Simulation summary

a collision-limit estimate on PBE0-D3(BJ) with Lindemann falloff run on the gas-phase reaction Al(C2H5)2I → Al(C2H5)(CH2)I + CH3 (remark: not checked against measurements) finished: log10 of an upper bound on the rate constant in s⁻¹ (300 °C, in 100 Pa of N2) = -11.8
a collision-limit estimate on CCSD(T)//PBE0-D3(BJ) with Lindemann falloff run on the gas-phase reaction Co(CO)4 → Co(CO)3 + CO (remark: not checked against measurements) finished: log10 of an upper bound on the rate constant in s⁻¹ (300 °C, in 100 Pa of N2) = 3.4
a collision-limit estimate on ωB97M(2)//PBE0-D3(BJ) with Lindemann falloff run on the gas-phase reaction SiI3CH3 → SiI2CH3 + I (remark: not checked against measurements) finished: log10 of an upper bound on the rate constant in s⁻¹ (300 °C, in 100 Pa of N2) = -9.8
a collision-limit estimate on ωB97M(2)//PBE0-D3(BJ) with Lindemann falloff run on gas-phase reaction cod → cyclo[CCH2CH2CHCHCH2CH2CH] + H, cod: 1,5-cyclooctadiene (remark: not checked against measurements) finished: log10 of an upper bound on the rate constant in s⁻¹ (300 °C, in 100 Pa of N2) = -22.6